Simulation summary

r2SCAN+rVV10 predicts that Pnma Co2Si(001) on R3m InSe(0001) (remark: this method failed a lab check: work of separation) has an ideal work of separation of 1.05 J/m2. r2SCAN+rVV10 gives R-3m Bi4Se3(0001) on Pnma YScO3(110) (remark: this method failed a lab check: work of separation) an ideal work of separation of 0.41 J/m2. r²SCAN predicts that a film of La on CdS(0001) has a γ_int of -4.65 J/m2. r2SCAN+rVV10 predicts that Fm-3m Au(111) on P-3m1 CaI2(0001) (remark: this method failed a lab check: work of separation) has an ideal work of separation of 0.36 J/m2. r2SCAN with HSE06 band edges predicts that a film of TaPt3 on Ge(111) (remark: this method failed its lab check) has a Schottky barrier to the conduction band of 0.71 eV and a Schottky barrier to the valence band of -0.06 eV. r2SCAN+rVV10 predicts that Sb2Te3 on ZrSe3 has an areal binding energy of 15.61 meV/Å², an interlayer distance of 3.562 Å and an interfacial dipole of -0.038 eV. r2SCAN with hybrid band edges gives an amorphous Hf0.4Si0.6O2/4H-SiC stack (remark: a learned potential made the glass; this method failed a lab check: barrier for electrons) a conduction band offset of the insulator with respect to the semiconductor of 2.054 eV. r2SCAN+rVV10 predicts that the LuRh2(111)/Mo2C(010) interface has an ideal work of separation of 4.61 J/m2, a smallest cross-interface atomic separation of 1.99 Å and a ΔΦ (film relative to the substrate) of 0.79 eV. r2SCAN with HSE06 band edges gives crystalline Ti3HfC4 on amorphous HfO2 with 4.5 O/nm² between them (remark: a learned potential made the glass; doubtful) a Schottky barrier to the valence band of 4.315 eV. HSE06+SOC predicts that the Ga0.5In0.5P–Ga0.5625Al0.4375As heterointerface, strained to GaAs (001) has a conduction band offset of the second layer with respect to the first layer of 0.205 eV, a valence band offset of the first layer with respect to the second layer of -0.230 eV, a computed Eg(first layer) of 1.940 eV and a computed Eg(second layer) of 1.916 eV. r2SCAN with HSE06 band edges predicts that a film of TaB2 on O-terminated diamond(001) (remark: this method failed its lab check) has a Schottky barrier to the conduction band of 3.83 eV and a Schottky barrier to the valence band of 1.47 eV. r2SCAN+rVV10 with HSE06 band edges gives PdCu3(110) on top of HfPdSn(110) (remark: this method failed a lab check: a barrier's change between two metals on one substrate) a Schottky barrier to the conduction band of 0.29 eV and a Schottky barrier to the valence band of 0.29 eV. r²SCAN gives Mn on amorphous ZrO2 (remark: a learned potential made the glass; this method failed a lab check: effective work function on HfO₂) an effective workfunction Φ_eff of 4.204 eV. r2SCAN+rVV10 with HSE06 band edges gives Ca3SnO(110) on top of HgCdTe2(100) [zincblende (110)] a valence band offset of the film with respect to the substrate of 1.47 eV and a conduction band offset of the film with respect to the substrate of 1.28 eV. r2SCAN+rVV10 gives R-3m YOF(01-12) on P-6m2 WN(0001) (remark: this method missed its lab check) a bulk static εzz of the film material (z along the film normal) of 12.1 and a surface-normal component of the film material's bulk electronic dielectric tensor of 3.31. r2SCAN+rVV10 gives Pnma Co2Si(001) on P63/m Ca5P3O12F(10-11) a smallest cross-interface atomic separation of 1.75 Å and an interfacial dipole of 1.34 eV. r2SCAN+rVV10 predicts that the hexagonal YSi2(10-10)/ScF3(100) interface has a smallest cross-interface atomic separation of 2.46 Å and an interfacial dipole of -0.90 eV. r2SCAN+rVV10 predicts that the NiAl(110)/Cu2GeSe3(010) interface (remark: this method failed a lab check: work of separation) has an ideal work of separation of 1.38 J/m2. r2SCAN+rVV10 with HSE06 band edges gives TaB2(10-12) on top of Se(10-10) (remark: this method failed a lab check: a barrier's change between two metals on one substrate) a Schottky barrier to the conduction band of 0.90 eV and a Schottky barrier to the valence band of 0.67 eV. r2SCAN+rVV10 predicts that the CaIr2P2(0001)/K2PdCl6(111) interface has an ideal work of separation of 1.35 J/m2, a smallest cross-interface atomic separation of 2.40 Å and an interfacial dipole of -1.55 eV. r2SCAN+rVV10 predicts that Im-3m Cr(110) on Fm-3m ScB12(110) has an ideal work of separation of 4.69 J/m2, a smallest cross-interface atomic separation of 2.06 Å and a ΔΦ (film relative to the substrate) of -0.75 eV. r2SCAN+rVV10 with HSE06 band edges gives HgF2(111) on top of ε-GaSe(0001) a valence band offset of the film with respect to the substrate of -2.33 eV and a conduction band offset of the film with respect to the substrate of -1.63 eV. HSE06 with r2SCAN's spin-orbit shift gives MoTeSe/PtSe2 bilayer a computed Eg(bottom layer) of 1.741 eV and a computed Eg(top layer) of 1.592 eV. r2SCAN+rVV10 predicts that the Nb5N6(0001)/BaAl2O4(0001) interface (remark: this method failed a lab check: work of separation) has an ideal work of separation of 3.61 J/m2. r²SCAN predicts that interfacial Cu_i in GaAs/Ge(001) (1.55×10¹⁴ atoms/cm²) (remark: another sort of site lies lower) has an interfacial segregation energy (Ge bulk reference) of -0.09 eV, a dopant energy at the interface relative to that in bulk GaAs of -0.32 eV and a partition energy in GaAs relative to Ge of 0.23 eV. r2SCAN+rVV10 with HSE06 band edges predicts that PtSb(10-11) on top of In2Se3(10-10) (remark: this method failed a lab check: a barrier's change between two metals on one substrate) has a Schottky barrier to the conduction band of 0.71 eV and a Schottky barrier to the valence band of 1.16 eV. r2SCAN+rVV10 with HSE06 band edges gives Zr3N4(100) on top of TiS3(101) a valence band offset of the film with respect to the substrate of -1.17 eV and a conduction band offset of the film with respect to the substrate of -0.31 eV. HSE predicts that indium replacing silicon at the interface between Y3Si5(0001) and Si(111) (1.3×10¹⁴ atoms/cm²) (remark: a nearly equal site gives another shift; the reference site may not be converged; an idealized interface; the same calculation in r2SCAN failed its lab check) has an interfacial segregation energy (Si bulk reference) of -1.14 eV, a dopant energy at the interface relative to that in bulk Y3Si5 of 0.07 eV and a partition energy in Y3Si5 relative to Si of -1.21 eV. r2SCAN+rVV10 gives Sn(100) on WSi2(101) (molybdenum disilicide type) an ideal work of separation of 1.70 J/m2, an interfacial work of adhesion (bounded above by 2γ of the metal) of 1.19 J/m2, a Young contact angle θY of 0 deg and an interfacial distance of 2.25 Å. r²SCAN gives a film of Ni2Ge on In2AsP(001) a γ_int of 0.89 J/m2. r2SCAN+rVV10 with HSE06 band edges gives SnS2 on GaS a conduction band offset of the top layer with respect to the bottom layer of -1.409 eV. r2SCAN+rVV10 gives the AlGaN2(010)/body-centered cubic W(100) interface (remark: an idealized interface; this method failed its lab check) a relaxed-ion inverse interface capacitance of -0.5 m²/F and a relaxed-ion EOT penalty of -0.2 Å.